Q: What does r²SCAN with HSE06 band edges give for S on O's site in HfSiO4 (I41/amd) (in the growth that favours it most, with chemical potentials relative to the elements of 0 eV for S and -3.12 eV for O) (remark: an unsure finite-size correction; not checked against measurements)?
A: The charge-state +4 formation energy (E$_F$ at the VB maximum) is -3.22 eV.

Q: What does r²SCAN ΔSCF on HSE06 geometries give for a Ga atom (bonded to 1 O at 1.89 Å and 3 N at 1.94 to 1.97 Å; 0.8 Å into the GaN from the interface at the Ga face (0001) of GaN) in a stack of HfO$_2$-covered GaN(0001) (remark: atoms' shifts narrowly missed their lab check; one small model of the interface)?
A: The Ga 2p XPS peak shift toward higher binding energy from the average position inside the GaN is 0.18 eV.

Task: estimate the ωB97M-V//ωB97X-D3(BJ) result for dissociative electron ionisation of an isolated AuCl(NH$_3$) molecule into AuCl⁺, neutral NH$_3$ and 2 outgoing electrons (remark: not checked against measurements).
Answer: 0 K thermochemical limit for the reaction 12.18 eV

Task: estimate the PBEsol result for Y-doped wurtzite AlN with Y on 33.3% of cation sites (film orientation (0001), +2% biaxial strain, single quasi-random Al$_{32}$Y$_{16}$N$_{48}$ supercell, mono-domain) (remark: not checked against measurements).
Answer: elastic constant C$_{11}$ 232 GPa, elastic constant C$_{12}$ 119 GPa, elastic constant C$_{13}$ 113 GPa, elastic constant C$_{33}$ 189 GPa and elastic constant C$_{44}$ 85 GPa

Task: estimate the r²SCAN+rVV10 result for one Cl2 molecule in amorphous SiOCN with 11% H (modelled as Si40O40N18C10H14) (at one cell's lowest site, centred 3.14 Å from the nearest atom of the undisturbed glass, closest contact Cl to N 2.52 Å, at rest) (remark: the glass is a bond-switching model; for the intact gas, which may also react with the glass).
Answer: overall charge on the molecule by Bader partitioning -0.16 e, guest molecule bond length 2.063 angstrom, maximum displacement magnitude among the glass matrix atoms 0.35 angstrom and glass strain energy 0.08 eV

Task: estimate the r²SCAN+rVV10 result for the reaction O-Hf(MeCp)2(OMe)* + O3 → O-Hf(MeCp)(OMe)(MeCpO3)* (oxidant's insertion; following O-H* + Hf(MeCp)2Me(OMe) → O-Hf(MeCp)2(OMe)* + CH4; the grafted Hf is bonded to one O of the surface) on α-cristobalite SiO2(101) with 4.9 single silanols per nm² (1.63 nm² cell).
Answer: newly formed C-O bond length in the product (shorter of two) 1.45 angstrom and d(C–O) in the product (longer of the two new bonds) 1.46 angstrom

Q: What does rev-vdW-DF2 give for SiMe3(OMe) adsorbed on bare C54-TiSi2(001) (coverage 0.64 per nm², intact) (remark: not checked against measurements; the thin slab distorts; the surface is metastable, as it has a lower form; at best metastable, as a reacted form is lower in r2SCAN+rVV10; a bond of the surface opens)?
A: The energy of adsorption, negative when adsorption is favorable is -1.11 eV.

Task: estimate the LDA result for the nonpolar orthorhombic Pbcn polymorph of HfO$_2$ in which Ta occupies 3.12% of the metal positions and N occupies 1.56% of the anion positions (unstressed, disorder represented by a single Hf$_{31}$TaO$_{63}$N quasirandom cell) (remark: not checked against measurements).
Answer: total energy difference with respect to the polar Pca2_1 polymorph 119.0 meV per formula unit